Simulation summary

1. wurtzite GaSb: DFT (LDA) formation energy -0.13 eV/atom; vs measured: GaSb (ZnS type, F-43m): formation enthalpy -41.7 kJ/mol (298 K)
2. 3R-TaSe2 (space group R3m): r2SCAN+rVV10 N(E) within ~0.2 eV of E_F 0.768 states/eV per atom, average Fermi velocity 2.725 10⁵ m/s
3. Sc2InGa3N6 (space group Pm): r2SCAN+D3(BJ)-ATM (remark: doubtful) m_h* (harmonic average over directions) 0.649 m_e
4. TiBaN2 (space group P4/nmm): PBEsol+DMFT calculated band gap 1.51 eV
5. GaAl2P3 (space group Imm2), at 8 GPa: DFT (r2SCAN) minimum optical phonon frequency ω_min at the Γ point (imaginary modes negative) 111.9 cm-1, direction-averaged lattice contribution to the thermal conductivity at 300 K 51.28 W/mK, average κ_L at 300 K (isotopically pure) 52.53 W/mK
6. Cs4HCl2Br (space group P2/m): hybrid DFT (HSE06) calculated band gap 4.24 eV
7. Cu3Ti-type SnCu3, under +3% shear between [010] and [100]: MACE-MPA-0 (machine-learned potential) minimum optical phonon frequency ω_min at the Γ point (imaginary modes negative) 82.15 cm-1
8. CuPdHf4 (space group P4/mmm): SevenNet-0 (machine-learned potential) atomic volume 19.3 Å³/atom